C6H12N2O6P2Zn2 (P21/c) | HSE06 | calculated least direct gap: 7.07 eV | calculated band gap with spin-orbit coupling: 7.06 eV
LiBa2PuO6 (Fm-3m) | HSE06 | calculated least direct gap: 3.30 eV
orthorhombic BaAgScSeS2 (Cmcm, No. 63) | HSE06 | calculated least direct gap: 2.09 eV | calculated band gap with spin-orbit coupling: 1.92 eV
La2ZnPtO6 (P21/c) | HSE06 | calculated least direct gap: 3.35 eV | calculated band gap with spin-orbit coupling: 3.27 eV | calculated least direct gap with spin-orbit coupling: 3.27 eV
tetragonal Pb2ZrTiO6 (I4mm, No. 107) | HSE06 | calculated least direct gap: 3.87 eV | calculated band gap with spin-orbit coupling: 3.12 eV | calculated least direct gap with spin-orbit coupling: 3.59 eV
monoclinic Sr2(Cl2)(SeO4)2 (C2/m, No. 12) | HSE06 | calculated least direct gap: 4.17 eV | calculated band gap with spin-orbit coupling: 4.10 eV
trigonal SrInAs (P3m1, No. 156) | HSE06 | calculated least direct gap: 0.72 eV | calculated band gap with spin-orbit coupling: 0.57 eV
triclinic C13H18N2O4S (P-1, No. 2) | HSE06 | calculated least direct gap: 4.85 eV | calculated band gap with spin-orbit coupling: 4.83 eV
AuAsF6 (C2/c) | HSE06 | calculated least direct gap: 3.52 eV | calculated band gap with spin-orbit coupling: 3.13 eV | calculated least direct gap with spin-orbit coupling: 3.25 eV
PuBr2Cl6 (C2/c) | r²SCAN+rVV10 | calculated least direct gap: 0.51 eV | calculated band gap with spin-orbit coupling: 0.64 eV
KScVCl6 (P-31c) | r²SCAN+U+rVV10 | calculated least direct gap: 2.28 eV
tetragonal ScIn3F6 (I4/m, No. 87) | r2SCAN | calculated least direct gap: 2.83 eV
Ba2InOsO6 (Fm-3m) | HSE06 | calculated least direct gap: 2.63 eV
triclinic C10H10N2O3 (P-1, No. 2) | HSE06 | calculated least direct gap: 3.21 eV | calculated band gap with spin-orbit coupling: 3.05 eV
rhombohedral Sn3TeS8 (R-3m, No. 166) | HSE06 | calculated least direct gap: 1.89 eV | calculated band gap with spin-orbit coupling: 0.97 eV | calculated least direct gap with spin-orbit coupling: 1.86 eV
triclinic Zn2Fe(PO4)2 (P-1, No. 2) | HSE06 | calculated least direct gap: 3.78 eV